Simulation summary

- P4mm PbTiO₃(001) ferroelectric capacitor with SrO-terminated SrRuO₃(001) top and bottom electrodes in short circuit, 17 cation planes thick, ending in TiO2, cubic perovskite SrRuO3 strained to fit the film, abrupt single-domain model, with Sn in place of all the outermost cations at its top interface, polarized away from the top interface, at the interface that the polarization points away from: r2SCAN+rVV10 (remark: not checked against measurements) number of contacts per unit area between film Sn and electrode O atoms 6.6 per nm², shortest contact distance between film Sn and electrode O atoms 2.34 Å, avg. contact length, film Sn to electrode O 2.34 Å, number of contacts per unit area between film O and electrode Sr atoms 26.6 per nm², shortest contact distance between film O and electrode Sr atoms 2.62 Å, avg. contact length, film O to electrode Sr 2.62 Å